First-principles data

## RhSi (space group Pnma), C migration by the interstitial mechanism, at the highest saddle for diffusion along [100], C next to 3 Rh and 2 Si
r2SCAN results
lower C vibrational frequency ħω normal to the jump path in a rigid host lattice: 55 meV
vibrational quantum of C for the higher of two modes orthogonal to the reaction coordinate (rigid host): 91 meV